Simulation summary

With HSE06 on r2SCAN+rVV10 geometries, we obtain for a (110)-oriented SrTiO3/CaTiO3 perovskite superlattice (2 + 2 cation planes per period, cell relaxed to zero stress, P-1) (remark: not checked against measurements) a calculated band gap of 3.79 eV.

With HSE, we obtain for the tetragonal (P42/nmc) phase of ZrO2 with cation-site Al on 6.25% of cation sites and anion-site H on 3.12% of anion sites (relaxed lattice parameters and positions (zero stress), one Zr30Al2O62H2 SQS, no configurational averaging) (remark: not checked against measurements; the tetragonal cell is distorted, and is tetragonal only on average) a calculated band gap (counting any defect levels) of 5.55 eV.